Simulation summary

Q: What does HSE06 on r2SCAN geometries give for an O atom (bonded to 1 In, 2 Ga and 1 Zn; 2.65 Å from the defect) at an O vacancy holding two H (charge +2; as one H on metal and a hydroxyl; the missing O was bonded to 2 In, 1 Ga and 1 Zn; nearest metals Ga at 1.7 Å, In at 2.2 Å, Zn at 2.6 Å, In at 2.7 Å and Ga at 3.7 Å) in a-In–Ga–Zn–O with cation ratio In:Ga:Zn = 1:3:2 (remark: such values missed their lab check; a learned potential made the glass)?
A: The C_Q (e²qQ/h) of ¹⁷O is -1.62 MHz.

Q: What does HSE06 on r2SCAN geometries give for an O atom (bonded to 1 In, 1 Ga and 1 Zn; 3.92 Å from the defect) at an O vacancy holding one H (charge +1; as H on metal; the missing O was bonded to 1 Ga and 2 Zn; nearest metals Ga at 1.6 Å, Zn at 2.0 Å, Zn at 2.1 Å, Zn at 3.4 Å and Ga at 3.6 Å) in InGaZnO4 (amorphous, low density, 5.24 g/cm³) (remark: such values missed their lab check; a learned potential made the glass)?
A: The C_Q (e²qQ/h) of ¹⁷O is 2.88 MHz.

Q: What does DFT-r2SCAN give for an O atom (bonded to 3 In and 1 Zn; 3.69 Å from the defect) at interstitial H (charge +1; as a hydroxyl; nearest metals Zn at 2.2 Å, In at 2.6 Å, In at 2.7 Å, In at 2.8 Å and In at 2.9 Å) in amorphous In-Ga-Zn oxide (In:Ga:Zn = 10:1:1) (remark: such values missed their lab check; a learned potential made the glass; the sign means little, as η is near 1)?
A: The C_Q (e²qQ/h) of ¹⁷O is 3.02 MHz and the η (EFG) is 0.91.

Q: What does DFT-r2SCAN give for an O atom (bonded to 3 In; 2.88 Å from the defect) at an O vacancy (charge 0; the missing O was bonded to 2 In, 1 Ga and 1 Zn; nearest metals Ga at 1.5 Å, In at 1.9 Å, Zn at 2.0 Å, In at 2.6 Å and Ga at 3.0 Å) in amorphous In-Ga-Zn oxide (In:Ga:Zn = 3:1:2) (remark: such values missed their lab check; a learned potential made the glass)?
A: The C_Q (e²qQ/h) of ¹⁷O is 3.48 MHz and the η (EFG) is 0.86.

Task: estimate the HSE06 on r2SCAN geometries result for an O atom (bonded to 1 In, 1 Ga and 1 Zn at 1.86 to 2.18 Å) in a-In–Ga–Zn–O with cation ratio In:Ga:Zn = 2:1:1 (defect-free, melt-quenched sample 1) (remark: such values missed their lab check; a learned potential made the glass).
Answer: C_Q (e²qQ/h) of ¹⁷O 4.86 MHz

Q: What does LAK on r2SCAN geometries give for an O atom (bonded to 2 Ga and 1 Zn; 2.73 Å from the defect) at an O vacancy holding two H (charge 0; as two H on metals; the missing O was bonded to 2 Ga and 1 Zn; nearest metals Zn at 1.9 Å, Ga at 1.9 Å, Ga at 2.1 Å, Ga at 3.0 Å and Ga at 3.1 Å) in amorphous In-Ga-Zn oxide (In:Ga:Zn = 1:1:4) (remark: such values missed their lab check; a learned potential made the glass; includes a lasting rearrangement of the glass)?
A: The C_Q (e²qQ/h) of ¹⁷O is 5.17 MHz.

Task: estimate the r2SCAN with semicore states result for an O atom (bonded to 2 In and 2 Zn at 2.06 to 2.27 Å) in In-Zn-O in the amorphous phase (In:Zn at. ratio 1:1) (defect-free, melt-quenched sample 3) (remark: such values missed their lab check; a learned potential made the glass).
Answer: C_Q (e²qQ/h) of ¹⁷O 1.53 MHz